β-Si3N4(0001) with 6.0 NH2 and 6.0 NH per nm², etch step (*N)2(*NH)Si(NH2) + HCl(g) + H2O(g) → (*N)2(*NH)SiCl + H2O(g) + NH3(g) (HCl replacing NH2, with H2O as the proton's relay), 1.50 nm² cell by ωB97M-V//r2SCAN+rVV10 with a CCSD(T) cluster correction (remark: not checked against measurements; a proton is already shared or passed in the adsorbed state) -> total co-adsorption energy of the two molecules in the initial state, negative for binding -1.53 eV
α-cristobalite SiO2(101) slab terminated with Cl at an areal density of 4.9 nm⁻², etch step (*O)3SiCl + HCl(g) + H2O(g) → (*O)2SiCl2 + *OH + H2O(g) (HCl breaking the Si-O back bond, with H2O as the proton's relay), 1.63 nm² slab model by rev-vdW-DF2//r2SCAN+rVV10 (remark: not checked against measurements) -> energy change on co-adsorbing the two unreacted molecules (negative means bound) -0.59 eV, E_rxn (non-interacting products minus non-interacting reactants) 1.27 eV, ΔE_rxn (separated reactants → separated products, best site found) 0.20 eV, ΔE (separated reactants → adsorbed products) 0.87 eV